First-principles data

8-formula-unit cell of α-PbO2-phase TiO2 containing 1 Lu and 1 Ta in place of Ti atoms, lowest in energy of the arrangements tried, cell shape and volume relaxed
functional: GGA-PBEsol
remark: the same calculation in r2SCAN+rVV10 missed its lab check; functionals give different forms of the α-PbO2-type cell; these methods wrongly put other TiO2 phases below rutile; the α-PbO2-type cell's phonons weren't tested
energy relative to rutile: -48.5 meV per formula unit

a-SiO2 with a surface OH coverage of 4.1 per nm², reaction [C4H7O2]* + HfCl4 → Cl* + [C4H7O2]HfCl3 at a full inhibitor layer of butanoic acid (bound by nPrCOOH + OH* → C4H7O2* + H2O; 3.4 per nm²), 1.45 nm² surface unit cell, gas-phase pressure of 10 Pa
functional: transition-state theory on rev-vdW-DF2//r2SCAN+rVV10
remark: not checked against measurements; one patch of a glass that a learned potential made; the separated products may be too high; the slab has a lower form; with estimated vibrations
activation energy from the local Arrhenius slope for gaseous product desorption at 250 °C: 1.46 eV
log10 of the rate coefficient for desorption of the gaseous product in s⁻¹ at 250 °C: 6.0

wurtzite AlN with Ga on 4.17% of the cation sites and Lu on 4.17% of the cation sites, stress-free, one quasi-random Al44Ga2Lu2N48 cell
functional: HSE
remark: not checked against measurements
cell length a: 3.135 Å
c lattice parameter: 5.001 Å

slab model of the monoclinic HfO2 (010) surface (P21/c, free-standing, 6 cation layers), adsorbate density 1 HF/26 Å² on each face
functional: PBEsol on r2SCAN+rVV10 geometries
remark: not checked against measurements; sensitive to the arrangement of H
magnitude of the vacuum-level offset between the two faces: 0.00 eV